First-principles data

Task: estimate the r²SCAN+U shifted to the HSE06 gap result for Sr3Co2O5Cl2 (Imm2, orthorhombic).
Answer: energy at which direct absorption first reaches 1 per micrometre 2.85 eV, computed onset energy in excess of the band gap Eg 0.21 eV, energy at which direct absorption first reaches 10 per micrometre 2.86 eV, optical absorption coefficient for vertical transitions at a wavelength of 589 nm 0.00 per μm and theoretical maximum power conversion efficiency of a 0.5 μm thick solar cell from direct absorption 5.8 %

Q: What does r²SCAN+rVV10 shifted to the HSE06 gap give for C14H16N10O8S2 (P-1, triclinic)?
A: The energy at which direct absorption first reaches 1 per micrometre is 3.30 eV, the computed onset energy in excess of the band gap Eg is 0.18 eV, the energy at which direct absorption first reaches 10 per micrometre is 3.62 eV, the optical absorption coefficient for vertical transitions at a wavelength of 589 nm is 0.00 per μm and the theoretical maximum power conversion efficiency of a 0.5 μm thick solar cell from direct absorption is 2.1 %.

Q: What does r²SCAN shifted to the HSE06 gap give for BaSr2Ca2F10 (I4/mmm, tetragonal)?
A: The energy at which direct absorption first reaches 1 per micrometre is 8.79 eV, the computed onset energy in excess of the band gap Eg is 0.15 eV, the energy at which direct absorption first reaches 10 per micrometre is 9.73 eV, the optical absorption coefficient for vertical transitions at a wavelength of 589 nm is 0.00 per μm and the theoretical maximum power conversion efficiency of a 0.5 μm thick solar cell from direct absorption is 0.0 %.

Q: What does r²SCAN shifted to the HSE06 gap with spin–orbit coupling give for tetragonal BiOCl?
A: The energy at which direct absorption first reaches 1 per micrometre is 3.86 eV, the computed onset energy in excess of the band gap Eg is 0.62 eV, the energy at which direct absorption first reaches 10 per micrometre is 4.29 eV, the optical absorption coefficient for vertical transitions at a wavelength of 589 nm is 0.00 per μm and the theoretical maximum power conversion efficiency of a 0.5 μm thick solar cell from direct absorption is 0.2 %.

Q: What does r²SCAN shifted to the HSE06 gap give for beta-Sn2P2O7 (P-1, triclinic)?
A: The energy at which direct absorption first reaches 1 per micrometre is 4.79 eV, the computed onset energy in excess of the band gap Eg is 0.34 eV, the energy at which direct absorption first reaches 10 per micrometre is 5.21 eV, the optical absorption coefficient for vertical transitions at a wavelength of 589 nm is 0.00 per μm and the theoretical maximum power conversion efficiency of a 0.5 μm thick solar cell from direct absorption is 0.0 %.

Q: What does r²SCAN+rVV10 shifted to the HSE06 gap give for SnHPO3 (Cc)?
A: The energy at which direct absorption first reaches 1 per micrometre is 4.67 eV, the computed onset energy in excess of the band gap Eg is 0.26 eV, the energy at which direct absorption first reaches 10 per micrometre is 5.02 eV, the optical absorption coefficient for vertical transitions at a wavelength of 589 nm is 0.00 per μm and the theoretical maximum power conversion efficiency of a 0.5 μm thick solar cell from direct absorption is 0.0 %.

Q: What does r²SCAN shifted to the HSE06 gap give for Cs2K4Be2O5 (C2/m)?
A: The energy at which direct absorption first reaches 1 per micrometre is 4.61 eV, the computed onset energy in excess of the band gap Eg is 0.46 eV, the energy at which direct absorption first reaches 10 per micrometre is 5.30 eV, the optical absorption coefficient for vertical transitions at a wavelength of 589 nm is 0.00 per μm and the theoretical maximum power conversion efficiency of a 0.5 μm thick solar cell from direct absorption is 0.0 %.

Task: estimate the r²SCAN+rVV10 shifted to the HSE06 gap result for Mg(NH3)2Cl2 (Imma).
Answer: energy at which direct absorption first reaches 1 per micrometre 6.46 eV, computed onset energy in excess of the band gap Eg 0.06 eV, energy at which direct absorption first reaches 10 per micrometre 7.57 eV, optical absorption coefficient for vertical transitions at a wavelength of 589 nm 0.00 per μm and theoretical maximum power conversion efficiency of a 0.5 μm thick solar cell from direct absorption 0.0 %

Q: What does r²SCAN shifted to the HSE06 gap give for orthorhombic Ba2P2O7?
A: The energy at which direct absorption first reaches 1 per micrometre is 7.75 eV, the computed onset energy in excess of the band gap Eg is 0.78 eV, the energy at which direct absorption first reaches 10 per micrometre is 8.62 eV, the optical absorption coefficient for vertical transitions at a wavelength of 589 nm is 0.00 per μm and the theoretical maximum power conversion efficiency of a 0.5 μm thick solar cell from direct absorption is 0.0 %.

Task: estimate the r²SCAN+rVV10 shifted to the HSE06 gap result for Na2Sr3Br8 (C2/m).
Answer: energy at which direct absorption first reaches 1 per micrometre 5.66 eV, computed onset energy in excess of the band gap Eg 0.11 eV, energy at which direct absorption first reaches 10 per micrometre 6.38 eV, optical absorption coefficient for vertical transitions at a wavelength of 589 nm 0.00 per μm and theoretical maximum power conversion efficiency of a 0.5 μm thick solar cell from direct absorption 0.0 %

Q: What does r²SCAN+rVV10 shifted to the HSE06 gap give for CaSn2Br6 (C2/m, monoclinic)?
A: The energy at which direct absorption first reaches 1 per micrometre is 3.23 eV, the computed onset energy in excess of the band gap Eg is 0.04 eV, the energy at which direct absorption first reaches 10 per micrometre is 4.01 eV, the optical absorption coefficient for vertical transitions at a wavelength of 589 nm is 0.00 per μm and the theoretical maximum power conversion efficiency of a 0.5 μm thick solar cell from direct absorption is 2.6 %.

Task: estimate the r²SCAN shifted to the HSE06 gap result for Rb3Sc(AsO4)2 (P-3m1, trigonal).
Answer: energy at which direct absorption first reaches 1 per micrometre 6.39 eV, computed onset energy in excess of the band gap Eg 0.61 eV, energy at which direct absorption first reaches 10 per micrometre 6.77 eV, optical absorption coefficient for vertical transitions at a wavelength of 589 nm 0.00 per μm and theoretical maximum power conversion efficiency of a 0.5 μm thick solar cell from direct absorption 0.0 %